First-principles data

hydroxylated α-Al2O3(0001), with 15.3 bridging OH per nm², surface O atom (bonded to H and 2 Al, and to Al of the adsorbate; donating 2 H bonds to O; 0.1 Å below the adsorbate-free surface's top heavy atom) beside the adsorbed product of the step O-AlMe(OiPr)* + O3 → O-AlMe(OCMe2-OOOH)* (earlier: AlMe2(OiPr) monomer binds at O-H and loses Me as CH4), coverage 0.73 per nm² by PBEsol ΔSCF on r2SCAN+rVV10 geometries (remark: its lab check passed, but had no case like this; the product may have lower forms) → binding energy Eb of the oxygen 1s level with respect to the vacuum level of the surface without adsorbates (calibrated to one measured line) 535.88 eV, O 1s binding energy shift relative to the substrate peak 1.54 eV
adsorbate-free Cu(111), N atom (bonded to 2 C and Si) of intact adsorbed SiH2(NMe2)2, 1.14 nm⁻² coverage by r2SCAN on r2SCAN+rVV10 geometries → Bader effective charge of nitrogen in the ground state -1.58 e
hydroxylated rutile SnO2(110) (4.7 terminal OH nm⁻², 4.7 bridging OH nm⁻²), reaction O-H* + In(acac)3 → O-In(acac)2* + Hacac (first ligand exchange), 1.29 nm² surface cell by transition-state theory on r2SCAN+rVV10 (remark: this method missed its lab check on barriers; crowded by its periodic images; sensitive to the slab's thickness; the products lie above the transition state; the saddle may be that of another motion) → lg(k/s⁻¹), adsorbed state → TS, at 100 °C 10.1, lg(k/s⁻¹), adsorbed state → TS, at 200 °C 10.7, lg(k/s⁻¹), adsorbed state → TS, at 300 °C 11.1, lg(k/s⁻¹), adsorbed state → TS, at 400 °C 11.4
the reaction Ir(CH2CHCH2)(CH2CHCH)* → Ir(CH2CHCH2)* + CH2CHCH* on Ir(100) by harmonic transition-state theory on rev-vdW-DF2 (remark: this method missed its lab check on barriers) → 200 °C forward rate constant, log10(k/s⁻¹) 8.9, 300 °C forward rate constant, log10(k/s⁻¹) 9.7, 400 °C forward rate constant, log10(k/s⁻¹) 10.2, lg(k_rev/s⁻¹) at 300 °C, site-normalised, unit coverages 7.7
layer of (100)-oriented o-Hf0.5Zr0.5O2 with an amorphous SiO2 underlayer, O vacancy with added Cl (charge +1; 0.1 Å into the amorphous SiO2 from the interface; nearest its centre are Cl at 0.0 Å, Hf at 2.5 Å and Zr at 2.5 Å) in a stack by PBEsol on HSE06 geometries (remark: atoms' shifts narrowly missed their lab check; one small model of the interface; the alloy is an ordered stand-in) → initial-state Hf 4f XPS shift produced by the defect at a single atomic site 2.5 Å from its center 0.04 eV, initial-state Zr 3d XPS shift produced by the defect at a single atomic site 2.5 Å from its center 0.09 eV, initial-state O 1s XPS shift produced by the defect at a single atomic site 2.6 Å from its center 0.16 eV, initial-state O 1s XPS shift produced by the defect at a single atomic site 2.7 Å from its center 0.16 eV, initial-state O 1s XPS shift produced by the defect at a single atomic site 2.8 Å from its center -0.13 eV, initial-state Si 2p XPS shift produced by the defect at a single atomic site 2.9 Å from its center 0.45 eV
MgO, N–Na complex (NO–NaMg), charge -1, spin 1/2, about C4v symmetry, nucleus: Mg with 5 O at 2.05 to 2.11 Å and 1 N at 2.10 Å, 2.1 Å from the atom with the most spin by PBEsol on HSE06 geometries → e²qQ/h for ²⁵Mg -0.13 MHz, N↑ − N↓ in the atom's Voronoi cell 0.046 electrons
a-InGaZnO (In:Ga:Zn = 1:4:1), O atom (bonded to 3 Ga; 2.37 Å from the defect) at an O vacancy holding two H (charge 0; as two H on metals; the missing O was bonded to 2 Ga and 1 Zn; nearest metals Ga at 1.8 Å, Ga at 2.4 Å, Zn at 2.6 Å, Ga at 3.0 Å and Ga at 3.6 Å) by r²SCAN (remark: not checked against measurements; a learned potential made the glass; includes a lasting rearrangement of the glass; with the core hole its sign may differ) → initial-state chemical shift of the O 1s binding energy from its mean in the defect-free film 0.62 eV, change in the atom's initial-state O 1s binding energy on introducing the defect 0.14 eV
a single Mo adatom at a B step (with a triangular microfacet) of Mg(0001) by transition-state theory on PBEsol with r2SCAN+rVV10's prefactor (remark: the same calculation in r2SCAN+rVV10 missed its lab check on barriers; the adatom is metastable, as it's lower once it enters or rearranges the surface; functionals disagree on its spin; the prefactor is assumed, and may be tenfold off; only a scale, as the barrier is under 3 kT) → interlayer mass-transport rate per path, exchange mechanism, downward, at 25 °C 6.5e+11 s⁻¹, interlayer mass-transport rate per path, exchange mechanism, downward, at 100 °C 7e+11 s⁻¹, interlayer mass-transport rate per path, exchange mechanism, downward, at 250 °C 7.8e+11 s⁻¹, interlayer mass-transport rate per path, exchange mechanism, downward, at 400 °C 8.2e+11 s⁻¹
hexagonal La2O3 (space group P-3m1), Al on La's site next to N on O's site, charge +2, at a 4-fold site of O, C1 symmetry, local vibrational mode: the 4th highest of 5 by r²SCAN → fractional contribution of the defect's aluminum atom to the kinetic energy of the mode 0.30, fraction of the mode's kinetic energy on an O atom 1.78 Å from the defect's Al (larger fraction of 2 such atoms) 0.24, fraction of the mode's kinetic energy on an O atom 1.78 Å from the defect's Al (smaller fraction of 2 such atoms) 0.22, mode kinetic energy fraction on O at 1.79 Å from the defect's Al 0.15, angle between the c axis and the displacement of the defect Al atom 60 °
trigonal Pt2Al3 (space group P-3m1, trigonal) by PBEsol + non-self-consistent spin-orbit coupling on rescaled r2SCAN geometries (remark: not checked against measurements) → area-normalised bulk conductance in the ballistic limit ([1-210] direction, 300 K) 0.478 ×10¹⁵ S/m²
cubic Ta (space group Im-3m, cubic), ruthenium atoms randomly occupying tantalum lattice sites, c = 6.0/100 per lattice site by PBEsol → closest Ru···Ru contact 2.90 angstrom, smallest separation between any ruthenium atom and its nearest tantalum neighbour 2.70 angstrom, closest Ta···Ta contact 2.74 angstrom
Si(110) surface with Cl termination, neutral N atom on Si's site, 1.25 nm² surface cell by RPBE//r2SCAN+rVV10 (remark: r2SCAN+rVV10 missed its lab check; includes a rearrangement of the surface; includes the strain of a crowded layer; other bonds change too; the dopant has lost some of that site's bonds) → ΔE_seg(L6→L1, the top layer), negative for favourable segregation -0.66 eV